DFT results

[LAK] WMo3CrC5 [Amm2] (remark: doubtful: it includes the strain energy of another functional's geometry): formation enthalpy = 0.01 eV atom⁻¹